First-principles data

We ran optB88-vdW//r2SCAN+rVV10 on the reaction N-[C3H7Cl2Si]* + Ru(EtCp)2 → N-Ru(EtCp)* + [C3H7Cl2Si]EtCp (Ru(EtCp)2 = bis(ethylcyclopentadienyl)ruthenium) at a full inhibitor layer of trichloro(propyl)silane (bound by Si(nPr)Cl3 + H* → SiC3H7Cl2* + HCl; 2.6 per nm²), less one molecule per cell, on a-Si3N4 with an areal density of 4.3 per nm² for NH2 and 4.3 per nm² for NH (surface cell area 1.16 nm²) (remark: not checked against measurements; a spectator ligand has slipped on or left its metal; from a constrained structure, not a true saddle; its edge-sharing tetrahedra may be unusually reactive; one patch of a glass that a learned potential made; the slab has a lower form) and found that its ΔETS (vs. separated reactants) is 2.64 eV and its reaction barrier from the adsorbed state is 3.64 eV.

We ran optB88-vdW//r2SCAN+rVV10 on the reaction [C2H5O]* + MoCl5 → Cl* + [C2H5O]MoCl4 at a full inhibitor layer of ethanol (bound by EtOH + OH* → C2H5O* + H2O; 5.4 per nm²) on amorphous Al2O3 with 7.2 OH per nm² (1.11 nm² cell) (remark: not checked against measurements; from a constrained structure, not a true saddle; one patch of a glass that a learned potential made; the slab has a lower form) and found that its ΔETS (vs. separated reactants) is -0.65 eV and its reaction barrier from the adsorbed state is 0.48 eV.

When the reaction O-H* + HfCp2Me2 → O-Hf(C5H5)2Me* + CH4 (HfCp2Me2 = bis(cyclopentadienyl)dimethylhafnium) at a full inhibitor layer of bis(dimethylamino)dimethylsilane (bound by SiMe2(NMe2)2 + H* → SiC4H12N* + C2H7N; 2.1 per nm²) on a-SiO2 (4.1 OH/nm²) (surface cell area 1.45 nm²) is calculated with r2SCAN+rVV10 (remark: not checked against measurements; one patch of a glass that a learned potential made; the slab has a lower form), the ΔETS (vs. separated reactants) is 0.63 eV, the reaction barrier from the adsorbed state is 1.47 eV, the shift of the transition-state energy by the inhibitor, inhibited less uninhibited surface, each at its best site is 1.37 eV, the E(adsorbed products) − E(separated reactants) is -1.05 eV and the reaction energy to the fully separated products, referenced to the separated reactants is -1.62 eV.

We ran r2SCAN+rVV10 on the reaction Si-O + H2O → Si-OH + H-O of one molecule with one Si-O bond in amorphous SiO_x (x = 1.5) in a supercell of composition Si44O66 (single 1.64 Å Si-O bond singled out for a low TS, attacked Si center bearing 3 O and 1 Si, outgoing O attached to 2 Si with its other bond 141° from the one that breaks) (remark: barely checked against measurements; the glass is a bond-switching model; probably about 0.2 eV too low, to judge by coupled cluster on molecules) and found that its transition-state energy relative to the gas-phase molecule and pristine glass is 0.41 eV and its reaction barrier measured from the molecule's most stable state beside the bond is 0.88 eV.

We ran r2SCAN+rVV10 on the reaction MoO2Cl2 → MoO2Cl2* (between the inhibitors) at a full inhibitor layer of pyridine (bound by pyridine → C5H4N* + H*; 3.8 per nm²) on pristine C54-TiSi2(001) (surface cell area 1.57 nm²) (remark: not checked against measurements; a lower path may exist; the slab has a lower form; the top may be a constrained point on the way into the layer) and found that its ΔETS (vs. separated reactants) is -1.14 eV.

We ran RPBE//r2SCAN+rVV10 on the reaction MoCl4* + H2 → MoHCl3* + HCl on TiN(111), with a full layer of O in the places of the next N, and H on one O in three, carrying the product of O-H* + MoCl5 → O-MoCl4* + HCl (surface cell area 0.93 nm²) (remark: not checked against measurements; a higher saddle may lie on the way; an unconfirmed saddle; the precursor's own reaction is doubtful) and found that its ΔETS (vs. separated reactants) is 0.99 eV.

When the reaction Ru(PhEt)(Et-chd) → Ru(PhEt)* + Et-chd (Ru(PhEt)(Et-chd) = (1-ethyl-1,4-cyclohexadiene)(ethylbenzene)ruthenium) on a-TiO2 (4.1 OH/nm²) (surface cell area 1.46 nm²) is calculated with HSE06-D3(BJ)//r2SCAN+rVV10 (remark: r2SCAN+rVV10 missed its lab check on barriers; a higher saddle may lie on the way; a lower path may exist; its electronic state is in doubt; may be too low, as electrons probably enter the slab's coarsely sampled conduction band; one patch of a glass that a learned potential made), the ΔETS (vs. separated reactants) is -0.12 eV.

When the reaction [C2F3O2]* + Ru(tmm)(CO)3 → [C2F3O2]Ru(tmm)(CO)2* + CO (Ru(tmm)(CO)3 = tricarbonyl(trimethylenemethane)ruthenium) at a full inhibitor layer of CF3COOH (bound by CF3COOH → C2O2F3* + ½ H2; 6.3 per nm²), less one molecule per cell, on clean Ru(0001) (surface cell area 1.57 nm²) is calculated with r2SCAN+rVV10 (remark: not checked against measurements; a higher saddle may lie on the way; an unconfirmed saddle), the ΔETS (vs. separated reactants) is 2.38 eV and the reaction barrier from the adsorbed state is 2.73 eV.